6-atom aluminum cluster on the (110) surface of tungsten, unreacted with the surface by DFT-PBEsol (remark: the same calculation in r2SCAN+rVV10 missed its lab check) -> energy of the heaped or upright form less the flat-lying form 1.14 eV
2-atom Ir cluster on the TiN(111) surface terminated with a monolayer of NH substituting for the next N layer, unreacted with the surface by DFT-PBEsol (remark: the same calculation in r2SCAN+rVV10 missed its lab check; a lower flat form between the capping groups may have been missed; rests on an intact structure that is metastable against reacting with the surface; an idealized termination) -> energy of the heaped or upright form less the flat-lying form -2.31 eV
a 6-atom Ti cluster on bare Si(100), with buckled dimers (p(2×2)), unreacted with the surface by r2SCAN+rVV10 (remark: this method missed its lab check; an atom lies within the surface; a larger cell may hold a lower, longer shape; rests on an intact structure that is metastable against reacting with the surface; the program warned about an electronic state; the flat form isn't level) -> energy of the heaped or upright form less the flat-lying form 1.27 eV
cluster of 5 platinum atoms on a bare (10-10)-oriented wurtzite ZnO substrate, unreacted with the surface by DFT-PBEsol (remark: the same calculation in r2SCAN+rVV10 missed its lab check; the flat form isn't level) -> energy of the heaped or upright form less the flat-lying form -0.03 eV